First-principles data

## amorphous HfO2 film on a monolayer of MoS2, model's 16 Mo atoms bonded to six S in the monolayer MoS2 in a stack
PBEsol on HSE06+D3(BJ) geometries results
remark: atoms' shifts narrowly missed their lab check; one small model of the interface
mean initial-state Mo 3d binding-energy shift (relative to the mean line inside the monolayer MoS2): 0.00 eV
lowest initial-state Mo 3d binding-energy shift (relative to the mean line inside the monolayer MoS2): -0.05 eV
highest initial-state Mo 3d binding-energy shift (relative to the mean line inside the monolayer MoS2): 0.07 eV

## amorphous Al2O3 capacitor with Mo(110) electrodes and 6.2 excess O atoms per nm², model's 4 Mo atoms bonded to seven Mo and two O in the electrode in a stack
PBEsol on r2SCAN geometries results
remark: atoms' shifts narrowly missed their lab check; one small model of the interface; the stack has a lower, rebuilt form
mean initial-state Mo 3d binding energy shift relative to the electrode-interior average: 0.25 eV
lowest Mo 3d binding energy shift in the initial-state approximation, relative to the average binding energy in the electrode interior: 0.13 eV
maximum initial-state Mo 3d core-level shift relative to the mean line inside the electrode: 0.35 eV

## Mo(110)/m-HfO2(010)/Mo(110) stack with 5.6 extra O atoms per nm², model's 5 Mo atoms bonded to nine Mo and two O in the electrode in a stack
PBEsol on r2SCAN geometries results
remark: atoms' shifts narrowly missed their lab check; one small model of the interface
mean initial-state Mo 3d binding energy shift relative to the electrode-interior average: 0.27 eV
lowest Mo 3d binding energy shift in the initial-state approximation, relative to the average binding energy in the electrode interior: 0.14 eV
maximum initial-state Mo 3d core-level shift relative to the mean line inside the electrode: 0.38 eV

## amorphous SiO2 capacitor with Mo(110) electrodes and 1.8 excess O atoms per nm², model's 2 Mo atoms bonded to ten Mo, one O and one Si in the electrode in a stack
PBEsol on r2SCAN geometries results
remark: atoms' shifts narrowly missed their lab check; one small model of the interface; the stack has a lower, rebuilt form
mean initial-state Mo 3d binding energy shift relative to the electrode-interior average: 0.10 eV
lowest Mo 3d binding energy shift in the initial-state approximation, relative to the average binding energy in the electrode interior: 0.02 eV
maximum initial-state Mo 3d core-level shift relative to the mean line inside the electrode: 0.19 eV